amorphous InGaZnO4 with a low mass density of 5.53 g cm⁻³, O atom (bonded to 3 In; 2.94 Å from the defect) at an O vacancy holding one H (charge -1; as H on metal; the missing O was bonded to 3 In and 1 Ga; nearest metals Zn at 1.4 Å, In at 1.8 Å, In at 2.3 Å, Ga at 3.0 Å and Ga at 3.5 Å) by r2SCAN meta-GGA (remark: such values missed their lab check; a learned potential made the glass; metals trap two of the electrons, and in HSE06 such forms are almost never as stable as charge +1; includes a lasting rearrangement of the glass) → oxygen-17 quadrupolar coupling C_Q 5.13 MHz, electric-field-gradient (EFG) asymmetry η 0.63
alpha-quartz silicon(IV) oxide (#154), (C(Si)–Ge(Si)) defect complex, charge -1, spin 1/2, about C1 symmetry, nucleus: O with 1 C at 1.40 Å and 1 Si at 1.62 Å, 4.07 Å from the atom with the most spin by r2SCAN on HSE06 geometries (remark: this charge is never the stable one) → ¹⁷O quadrupole coupling constant -9.55 MHz, Voronoi spin population of the atom 0.020 electrons